TbBS3 (space group Pna2_1) was studied in r2SCAN, where its maximum polar-mode LO frequency ωLO equals 900 cm-1.
orthorhombic yttrium fluoride (space group Pnma) was studied in r2SCAN, where its maximum polar-mode LO frequency ωLO equals 526 cm-1.
Ag2Ga2TeS3 (space group C2) was studied in r2SCAN, where its maximum polar-mode LO frequency ωLO equals 371 cm-1.
NaErS2 (space group R-3m) was studied in r2SCAN, where its maximum polar-mode LO frequency ωLO equals 314 cm-1.